HSE06+D3(BJ) gives ClF [P2<sub>1</sub>/c] a theoretical E<sub>g</sub>^dir of 3.853 eV.
DFT-r2SCAN gives Pt<sub>2</sub>Ni<sub>3</sub>CoAl<sub>6</sub> [Amm2] a mass density of 8.644 g/cm^3, a mean nearest-neighbour distance of 2.506 Å, an a-axis lattice constant of 2.951 Å, a lattice constant b of 5.809 Å, a cell length c of 17.64 Å and an average nearest-neighbor distance at the 14-coordinate Co site of 2.673 Å.
DFT-r2SCAN predicts that Zr<sub>2</sub>Ti<sub>4</sub>GeAs<sub>2</sub> [Amm2] (+3% biaxial strain in the (001) plane) has a strain-induced change in total energy of 20.77 meV atom⁻¹ and an average of the two in-plane principal stresses (tension taken as positive) of 6.035 GPa.
HSE06+D3(BJ) predicts that NbW<sub>3</sub>S<sub>4</sub>Se<sub>4</sub> [P-6m2] (-3% biaxial strain in the (0001) plane, other dimensions held) has a theoretical bandgap of 0.00 eV.
PBEsol+D3 gives Al<sub>2</sub>CS [I-42d] a lowest optical-branch frequency at the BZ center (negative for an imaginary mode) of 183.2 1/cm.
BEEF-vdW predicts that RhIn<sub>2</sub> [Fm-3m] has a V/N of 22.3 Å³/atom.
PBEsol+DMFT gives CoNi5Cu4 [P4/mmm] (-2.4% uniaxial strain along [100]) a largest long-lived d-shell local moment in the paramagnetic state of 0.992 Bohr magnetons, a largest instantaneous d-electron local moment of 1.644 Bohr magnetons and a quasiparticle mass renormalisation of 2.170.
WC predicts that Mn<sub>3</sub>Fe<sub>3</sub>PtNi [P4mm] has a total magnetic moment per atom of 2.31 μB per atom.
DFT-r2SCAN gives La2Bi4O8BrCl [I4/mmm] a harmonic mean of the directional hole effective masses of 0.953 m_0.
DFT-r2SCAN gives AgCu2Cl4 [P-42m] (at 1 GPa) a near-Fermi-level density of states (DOS, window half-width ≈ 0.2 eV) of 1.047 states/eV per atom.
DFT-PBEsol predicts that Nb<sub>2</sub>Co<sub>2</sub>GaBi [I-42d] (remark: doubtful) has an average high-frequency dielectric constant of 24.72 and a long-wavelength refractive index n<sub>∞</sub> averaged over polarisation directions of 4.972.
DFT-PBEsol predicts that MgZn5Se2Te4 [P3m1] has an elastic modulus C<sub>33</sub> of 100.9 GPa, an elastic modulus C<sub>44</sub> of 15.61 GPa, a ν<sub>VRH</sub> of 0.321, an aggregate compressional wave velocity V<sub>P</sub> of 3.858 km s⁻¹, a transverse wave speed c<sub>T</sub> in a polycrystalline solid of 1.981 km s⁻¹ and a Debye temperature from elastic constants of 220.8 K.
DFT-HSE06 gives Sr2ZrPbO6 [R3] a theoretical E<sub>g</sub>^dir of 4.059 eV and a harmonic mean of the directional hole effective masses of 1.157 m_0.
OFR2 predicts that Au2Ga [Fm-3m] has a near-Fermi-level density of states (DOS, window half-width ≈ 0.2 eV) of 0.348 states/eV per atom and a mean Fermi velocity ⟨v<sub>F</sub>⟩ of 12.65 10⁵ m/s.
DFT-PBEsol gives Sr<sub>2</sub>Zn<sub>3</sub>Ge<sub>5</sub> [P-4m2] a formation enthalpy of -0.28 eV atom⁻¹.
DFT-r2SCAN predicts that TaTi4W5 [P4/mmm] has an a-axis lattice constant of 3.193 Å, a cell length c of 15.76 Å, a mass density of 13.35 g/cm^3 and a mean nearest-neighbour distance of 2.747 Å.